r2SCAN-D4//ωB97X-D3(BJ) (ωB97X-V for some structures) predicts that the complex of MoO2(C2H5)2 with Zn(C2H5)Cl formed when MoO2(C2H5)Cl and Zn(C2H5)2 exchange ligands in the gas phase (singlet) (remark: not checked against measurements) has a ΔH(298 K) relative to separated reactants of -102.1 kJ mol⁻¹.